First-principles data

Compound & Symmetry & Case & Method & Remark & Result \\
\hline
rhombohedral Al$_4$CoCu$_2$ & #166 & - & PBEsol & - & atomic volume 13.3 Å³/atom \\
C10H8I2N2Pt & C2/c & - & rev-vdW-DF2 & doubtful & m$_h$* (harmonic average over directions) 3.018 m_0 \\
hexagonal AgAu$_2$Ca$_3$Tl$_3$ & #189 & +3% biaxial strain in the (0001) plane & MACE-MPA-0 (machine-learned potential) & - & atomic volume 26.0 Å³/atom \\
rhombohedral C$_3$In$_4$ & #166 & - & r2SCAN & - & E$_f$ 0.84 eV atom⁻¹ \\